Calculated properties

Calculations on an H atom (neighbours In at 1.87 Å (which has 5 O), In at 2.09 Å (4 O); nearest O at 2.65 and 2.73 Å) at an O vacancy holding one H (charge 0; as H on metal; the missing O was bonded to 1 In, 1 Ga and 1 Zn; nearest metals In at 1.9 Å, Zn at 2.0 Å, Ga at 2.3 Å, In at 2.8 Å and In at 3.5 Å) in amorphous InGaZnO₄ (a-InGaZnO₄) with HSE06 on r2SCAN geometries (remark: not checked against measurements; a learned potential made the glass; it may ionize in a larger cell; this form is never the stable one in HSE06) yield a ¹H a_iso of 110 MHz, a principal value of A(¹H) with the smallest magnitude of 104 MHz, a principal value of A(¹H) with the second-largest magnitude of 104 MHz and a largest-magnitude principal value of the ¹H hyperfine tensor of 122 MHz. With LAK on r2SCAN geometries, we obtain for an H atom (neighbours Ga at 1.59 Å (which has 4 O), Ga at 2.12 Å (4 O), Ga at 2.14 Å (5 O); nearest O at 2.49 and 2.56 Å) at an O vacancy holding one H (charge 0; as H on metal; the missing O was bonded to 3 Ga; nearest metals Ga at 1.7 Å, Ga at 1.9 Å, Ga at 2.1 Å, Ga at 2.8 Å and Ga at 3.1 Å) in amorphous Ga₂O₃ (a-Ga₂O₃) (remark: not checked against measurements; a learned potential made the glass; this form is never the stable one in HSE06) a ¹H a_iso of 47.3 MHz, a principal value of A(¹H) with the smallest magnitude of 42.4 MHz, a principal value of A(¹H) with the second-largest magnitude of 44.5 MHz and a largest-magnitude principal value of the ¹H hyperfine tensor of 55.0 MHz.